Simulation summary

| crystal | space group | case | functional | remark | result |
|---|---|---|---|---|---|
| o-hafnium(IV) oxide | No. 29 | complex formed by substitutional C on the O site and substitutional C on the O site, charge +4, at a 4-fold site of O, C1 symmetry, local vibrational mode: the 3rd highest of 4 | HSE06 at r²SCAN's lattice | its lab check passed, but had no case like this | harmonic vibrational frequency 991 cm-1 |
| MoCl$_{5}$ on Si-terminated tetragonal MoSi$_{2}$(112) in the presence of preadsorbed iodine (5.6 × 10¹⁴ atoms/cm²) | - | in-plane cell area 1.24 nm² | r²SCAN+rVV10//rev-vdW-DF2 | the same calculation in rev-vdW-DF2 missed its lab check on clean surfaces; the surface itself rearranges; the layer rearranges into a higher form than its reference, and a lower one may exist; the search may have missed a lower arrangement of the layer | adsorbate binding energy (negative = attractive) -1.43 eV |
| amorphous oxide with a metal composition of In:Ga:Zn = 1:4:1 | - | Ga atom (bonded to 5 O; 3.71 Å from the defect) at an O vacancy (charge 0; the missing O was bonded to 3 Ga; nearest metals Ga at 1.4 Å, Ga at 1.7 Å, Ga at 2.0 Å, Ga at 3.3 Å and Ga at 3.7 Å) | r2SCAN meta-GGA | such values missed their lab check; a learned potential made the glass; includes a lasting rearrangement of the glass | ⁷¹Ga C_Q -17.8 MHz; EFG tensor asymmetry 0.79 |
| P-4m2 phase of GaAlAs$_{2}$ in which zinc substitutes for 12.5% of the aluminum atoms (1.4×10²¹ dopants per cm³) | - | long-range-ordered alloy, regularly spaced neutral dopants, constrained to the pristine r2SCAN cell, no SO coupling | LAK on r²SCAN geometries | not checked against measurements | energy of the zone-centre electron valley measured from the conduction-band edge, without doping 0.142 eV; dopant-induced change in the offset of the zone-center conduction valley from the band edge -0.016 eV; energy of the conduction-band valley at fractional position 0.94 along the Γ→M line relative to the conduction-band minimum, undoped host 0.247 eV; doping-induced change in the energy of the electron valley at 0.94 along the Γ→M line above the conduction band edge 0.042 eV |
| short-circuited TiN(111)/ZrO$_{2}$(001)/TiN(111) capacitor with a polar Pca2_1 film and Ti-terminated electrodes | - | 8 cation planes thick, rock-salt TiN strained to fit the film, abrupt single-domain model, polarization counted from cubic fluorite, with 1/2 O added and 1/2 H added for each outermost cation at its top interface, polarized toward the top interface | PBEsol on r²SCAN+rVV10 geometries | not checked against measurements; includes any change in the interface's reconstruction | hydroxylation energy of the stoichiometric interface relative to O$_{2}$ and H$_{2}$ at 0 K, uncorrected -6.01 eV per OH added |
| ZB gallium monoarsenide | - | complex formed by a H interstitial defect and a Ga vacancy defect, global-minimum configuration found for each charge state | DD-r²SCAN | - | min eig(P$_{ij}$), elastic dipole tensor, q = -1, E$_{F}$ − E$_{VBM}$ = 0 (positive for expansion) -6.2 eV; intermediate principal component of the defect elastic dipole in charge state -1, Fermi energy at the valence-band maximum, positive for a defect that expands the host -2.0 eV; largest elastic dipole eigenvalue at charge -1, Fermi energy at the valence-band maximum (positive if the lattice expands) -0.7 eV |
| Cu segregated to the coincidence interface between Mo(110) and N-terminated wurtzite AlN(000-1) | - | 1 solute per 0.84 nm², 6:5 surface unit cell match, twist angle 19.5°, AlN strain 1.4% and -0.6% | r2SCAN meta-GGA | this method missed its lab check; an idealized interface, with no sites tried inside the AlN | solute-induced change in the work of separation per solute atom in the Rice-Wang model, solute on the Mo side after fracture (negative = embrittling) 0.04 eV; change in work of separation per area for cleavage that leaves the solute on molybdenum 0.01 J/m2 |
| AlH$_{3}$(a) → AlH$_{2}$(a) + H(a) on RuAl(110)-Al/Ru | - | - | RPBE//rev-vdW-DF2 | the top lies below the separated reactants or products | E$_{a}$ from the adsorbed reactant 0.04 eV; saddle-point energy with respect to the gaseous reactant -3.34 eV |